DFT results

HZO in #65, Si(O) center, at the 4g position coordinated by 1 Hf and 2 Zr atoms, mean bond length 2.10 Å by DFT (r2SCAN) (remark: this charge state isn't settled) → Bader charge of the Si atom (defect charge -4) -1.77 e
amorphous SiO₂ (1.4 free OH per nm²), top Si atom (originally bonded to 4 O) carrying 4 acac (the surface has 4 H on its O atoms), simulation cell with a 1.45 nm² cross-section parallel to the surface by r²SCAN+rVV10 (remark: a state may be metastable; another bridge of the slab opens too; crowded by its periodic images; one patch of a glass that a learned potential made; the site is in a strained three-membered ring; the surface is metastable, as it has a lower form) → Bader charge of the Si atom 3.37 e, total Bader charge of the ligands -3.29 e, outward displacement of the Si atom 3.97 Å, number of the Si atom's remaining bonds to the surface 0.0
Si on Ti's site in a stack of monoclinic HfO2(010) between TiN(001) electrodes with 3.7 more O per nm², in the electrode's outer plane at interface 1, at a site bonded to 5 N + 1 O, 9.4×10¹³ per cm² by LAK (remark: one site in one model) → Bader charge of the Si atom 3.18 e
hexagonal boron nitride, Siᵢ center by r²SCAN+rVV10 → Bader charge of the Si atom (defect charge +2) 1.57 e, Bader charge of the Si atom (defect charge +1) 0.77 e, Bader charge of the Si atom (defect charge 0) 0.48 e, Bader charge of the Si atom (defect charge -1) 0.48 e, Bader charge of the Si atom (defect charge -2) 0.90 e, Bader charge of the Si atom (defect charge -3) 1.33 e